compound & symmetry & method & result \\
\hline
Nb₄Sn₃ & #139 & r2SCAN meta-GGA & distance between the nearest niobium and tin atoms 2.92 angstrom; first-neighbor distance r(Nb–Nb) 2.93 angstrom \\
ScRuPdGa & #216 & r2SCAN meta-GGA & elastic tensor component C11 254 GPa; elastic tensor component C12 125 GPa; elastic tensor component C44 84.3 GPa \\